crystal & case & functional & remark & ionization energy [eV] \\
\hline
BiAsSe₂Te & isolated sheet, bilayer, one layer rotated by 180°, Te directly above Se & HSEsol & doubtful & 6.10 \\
Sb₂Se₂Te & isolated sheet & PBE+D3(BJ) & - & 5.41 \\
GaSe & isolated sheet, bilayer, 180° twist, Se on top of Se & PBE+D3(BJ) & - & 5.60 \\
InGaSe2 & sheet, two layers, turned 180°, Se over Ga & PBE+D3(BJ) & doubtful & 5.37 \\